an ordered Ge1.5Si1.5C(11-20) slab [P3m1] (5.0 Å film) was studied in PBE, where its work function equals 4.69 eV.

Within PBE, a 2D slab of Sb2TaNbS8 is found to have a work function of 5.58 eV.